Calculated properties

Zr4CSb2As in P-3m1 was studied in r²SCAN, where its volume equals 20.2 Å3/atom.

Within vdW-DF-cx, a neutral Ti-on-Zr antisite (next to 1 Ge and 4 Si) in Zr2Ti2GeSi in P4mm (24-atom cell, from the pure elements) (remark: doubtful: it includes the strain energy of another functional's geometry) is found to have a formation enthalpy of 0.71 eV.

Within GGA-PBEsol, Sc4Bi2O in I4/mmm is found to have a minimum optical phonon frequency ω_min at the Γ point (imaginary modes negative) of 58.47 cm^-1.

Y2BiTe(11-20) surface in R-3m (10.9 Å film) was studied in SG4 (remark: doubtful: it includes the strain energy of another functional's geometry), where its surface energy σ equals 0.91 J/m2.

Bi substituting for Ru in Sr2TiRuO6 in Fm-3m (1 in 4) was studied in GGA-PBEsol, where its substitutional energy equals 1.68 eV.

The (001) surface of NbO2 in P21/c (5.1 Å film) was studied in LDA, where its EA equals 4.54 eV.

BaMgCu2(11-20) surface in R-3m (4.5 Å film) was studied in GGA-PBEsol, where its workfunction equals 3.06 eV.

Within HSE, BaMnIrAs2(100) surface in I-4m2 (7.9 Å film) (remark: not the ground state) is found to have a D(E) averaged from about 0.2 eV below to about 0.2 eV above EF of 0.259 states/eV per atom and a maximum local spin moment of 4.066 Bohr magnetons.

Sb substituting for Fe (SbFe) in CsCl-type CoFe (1 in 16) was studied in PBEsol+DMFT, where its largest persistent d-electron local moment in the paramagnet equals 2.383 Bohr magnetons and its maximum instantaneous local moment of a d shell equals 2.658 Bohr magnetons.

Within r²SCAN, a neutral vacant Ga site (VGa) (site 1 of 6) in InGa6AlN8 in P3m1 (48-atom cell) is found to have a total spin magnetic moment of the cell of 3 Bohr magnetons and a maximum local spin moment of 0.694 Bohr magnetons.

TiPdIn(10-10) surface in P-62m (11.0 Å film) was studied in PBEsol+DMFT, where its largest persistent d-electron local moment in the paramagnet equals 0.560 Bohr magnetons, its maximum instantaneous local moment of a d shell equals 1.728 Bohr magnetons and its m*/m_band equals 1.399.

A neutral V-on-Mo antisite in V3Mo2 in R-3m (35-atom cell) was studied in r²SCAN, where its D(E) averaged from about 0.4 eV below to about 0.4 eV above EF equals 0.983 states/eV per atom.

Within GGA-PBEsol, ordered Hf2Ge0.5Si0.5(100) surface in I422 (13.1 Å film) is found to have a workfunction of 3.10 eV.

Within r²SCAN, Pb3SnSe2Te2 in Cm (remark: doubtful) is found to have a conduction-band effective mass of 0.21 m_e.

Ga3PAs2 in C2/m was studied in MGGAC, where its D(E) averaged from about 0.4 eV below to about 0.4 eV above EF equals 0.436 states/eV per atom.

Within PBEsol+D3(BJ), a neutral vacant Li site (VLi) in RbLiSe in P4/nmm (24-atom cell, from the pure elements) (remark: doubtful: it includes the strain energy of another functional's geometry) is found to have a formation enthalpy of 3.13 eV.

Bi substituting for Sn (BiSn) in Zn2SnSiO6 in C2 (1 in 4) was studied in PBEsol+D3(BJ), where its calculated largest Eg near the Fermi energy equals 1.519 eV and its calculated HOMO-LUMO energy gap ΔEHL equals 0.105 eV.

Within PBEsol+DMFT, V2Pd5 in C2/c is found to have a largest persistent d-electron local moment in the paramagnet of 1.123 Bohr magnetons, a maximum instantaneous local moment of a d shell of 2.239 Bohr magnetons and a m*/m_band of 1.858.

Within rVV10, a two-dimensional crystal of B2S2O9 in C2 (3 layers) is found to have an ionization potential (IP) of 9.52 eV.

A neutral vacant W site (VW) (site 2 of 3) in NbW3Se7Te in P3m1 (48-atom cell) was studied in r2SCAN+rVV10, where its average outward relaxation of the first-neighbor shell around the defect equals 0.011 Å and its largest host-atom relaxation distance equals 0.324 Å.

A neutral vacant Ba site (VBa) in Ba2PdAu3Ga4 in P-4m2 (30-atom cell) was studied in HSE12, where its D(E) averaged from about 0.4 eV below to about 0.4 eV above EF equals 0.411 states/eV per atom.

Within r²SCAN, Ti2Ir3Sn2(11-20) surface in R3m (11.0 Å film) is found to have a surface energy σ of 1.39 J/m2.

Within PET-OMAD-S (machine-learned potential), CaRuP in P4/nmm is found to have a B0 of 84 GPa.

Within LDA, NiBi4(100) surface in P4/nbm (6.5 Å film) is found to have a D(E) averaged from about 0.2 eV below to about 0.2 eV above EF of 0.625 states/eV per atom.